compound; space group; system; method; V/N [Å^3/atom]
AgCuZnSnSe4; C2; I-4 order; r2SCAN; 24.7